Computed values

formula  space group  method  DOS within ~0.2 eV of EF [states/eV per atom]
Hf1 Nb5  C2/m  PBEsol  1.544